Calculated properties

| compound | symmetry | method | electronic permittivity | refractive index | birefringence | reflectance below the gap | electronic polarisability [Å³ per formula unit] |
|---|---|---|---|---|---|---|---|
| Na3AlAs2 | Ibam | HSE06 | 6.43 | 2.54 | 0.243 | 0.189 | 22.2 |